## intermetallic Mn3Ir in P63/mmc
r2SCAN results
electronic DOS in a window of about ±0.2 eV centered on the Fermi energy: 1.079 states/eV per atom

## intermetallic TiCoNi2Al2 in Amm2, P = 12 GPa
WC results
electronic DOS in a window of about ±0.2 eV centered on the Fermi energy: 0.618 states/eV per atom

## intermetallic Ni3In in Pm-3m
PBEsol results
electronic DOS in a window of about ±0.2 eV centered on the Fermi energy: 1.039 states/eV per atom
avg. Fermi velocity vF: 2.306 10⁵ m/s
near-EF spin polarization: -44.89 %
maximum atom-resolved spin moment: 0.244 μB

## BiVTe4 (bismuth vanadium telluride) in P-6m2, cell parameters taken from BiTaTe4
r2SCAN results
electronic DOS in a window of about ±0.2 eV centered on the Fermi energy: 0.482 states/eV per atom
near-EF spin polarization: 25.84 %
maximum atom-resolved spin moment: 1.381 μB

## intermetallic YSc in P-6m2, biaxially strained by -1.2% in the (0001) plane
PBEsol results
electronic DOS in a window of about ±0.2 eV centered on the Fermi energy: 1.992 states/eV per atom
avg. Fermi velocity vF: 2.267 10⁵ m/s
E_strain: 2.838 meV atom⁻¹
average in-plane normal stress (+ tensile, − compressive): -1.230 GPa

## ordered HfSe1.5Te0.5 in P3m1
PBE+D3(BJ) results
electronic DOS in a window of about ±0.2 eV centered on the Fermi energy: 0.174 states/eV per atom
unscreened plasma energy averaged over polarisation directions: 1.891 eV
basal-plane Drude plasma energy ħω_p: 2.279 eV
orientationally averaged ρλ figure of merit: 65.61 10⁻¹⁶ Ω m²
ab-plane ρ × λ: 46.08 10⁻¹⁶ Ω m²

## cubic perovskite SrNbO3 in Pm-3m
LDA results
electronic DOS in a window of about ±0.2 eV centered on the Fermi energy: 0.234 states/eV per atom

## CoNi3Ge2Si2 in Pm, biaxially strained by +2.4% in the (001) plane
revPBE results
electronic DOS in a window of about ±0.2 eV centered on the Fermi energy: 0.302 states/eV per atom